Calculated properties

At the ωB97M-V/SMD//B3LYP-D4 level, the first transition state in the aqueous cleavage of the Si-H bond of Si-H on the dimer of a nine-atom cage cut from Si(100) and capped with H (a cluster model of silicon) by water (helped by NH3) (3 further explicit waters, etchant at 1 mol/L, associative path; at this point: Si-O forms and H transfer) shows a Si–H(leaving group) Wiberg bond index of 0.92, a q$_{IAO}$(central Si) of 0.23 e, a net atomic charge of the leaving H from IAO population analysis of -0.11 e and a WBI(Si–O, forming) of 0.18. According to r2SCAN+rVV10, the ligand transfer F* + BBr3 → Br* + BFBr2, which hands Br to a top In atom (originally bonded to 6 F) on InF$_{3}$ surface with (01$\bar{1}$2) orientation (1.17 nm² surface cell) (remark: this method missed its lab check on barriers; no saddle was found) has an E(TS) − E(adsorbed state) of 0.43 eV.